Simulation summary

Compound & Space group & Theory & Result \\
\hline
ZnRhTi$_{6}$ & Pm$\bar{3}$ & r²SCAN & mean Bader charge (Ti) 0.70 e; mean Bader charge (Rh) -2.52 e; mean Bader charge (Zn) -1.66 e \\
Mo$_{4}$Ta$_{3}$ & R$\bar{3}$m & r²SCAN & permittivity at 633 nm (ε1) -1.7; permittivity at 633 nm (ε2) 27 \\
Pd$_{12}$Ni$_{5}$Co & Cmmm & r²SCAN & magnetisation 0.52 T; spin polarisation at Fermi level -72 % \\
K$_{3}$VP$_{2}$O$_{8}$ & P$\bar{3}$m1 & HSE & sizes of the largest moments within atomic spheres (V) 1.58 μB \\
Ag$_{3}$BO$_{3}$ & P6$_{3}$/mmc & r2SCAN+rVV10 & states at the Fermi level 0.090 per eV per atom \\
AuSc$_{6}$As$_{2}$Se$_{3}$ & C2/m & r²SCAN & shear modulus 43.7 GPa; Young's modulus 112 GPa; Poisson ratio 0.28; density 5.70 g/cm³; hydrostatic bulk modulus 86.3 GPa; universal anisotropy index 1.1 \\
AlPdTi$_{2}$ & Cmmm & r²SCAN & resistivity times mean free path along worst axis 22.0 ×10⁻¹⁶ Ω m² \\
BiPd$_{7}$Sb$_{2}$ & I4/mmm & r²SCAN & electrons per atom (filled shells, Pd 4d) 9.4; band centre from the Fermi level (filled shells, Pd 4d) -3.19 eV; electrons per atom (filled shells, Bi 6s) 1.7; band centre from the Fermi level (filled shells, Bi 6s) -11.40 eV; electrons per atom (filled shells, Bi 6p) 3.1; band centre from the Fermi level (filled shells, Bi 6p) -4.33 eV \\
WFe$_{2}$Li$_{4}$TeO$_{12}$ & P1 & r2SCAN+U & electron density of states mass 5.8 m_e; effective density of conduction states at 300 K 3.5e+20 per cm³; distance to the next conduction band of its spin 0.03 eV; hole mass 3.3 m_e; hole density of states mass 5.8 m_e; effective density of valence states at 300 K 3.5e+20 per cm³ \\
Rh$_{4}$GeAs$_{3}$ & Pm & r²SCAN & unscreened plasma energy of free electrons 3.01 eV; least unscreened plasma energy over polarisations 2.21 eV; lowest plasmon 20.97 eV; sunlight absorbed by an opaque piece 49 %; daylight through a 10 nm film 21 %; width of hyperbolic range 0.00 eV \\
KCr5O8 & C2/m & r2SCAN+U & mean electron mass 4.60 m_e \\
Ir$_{8}$Ca$_{4}$P$_{7}$ & P2$_{1}$/m & r²SCAN & resistivity times mean free path along worst axis 70.7 ×10⁻¹⁶ Ω m² \\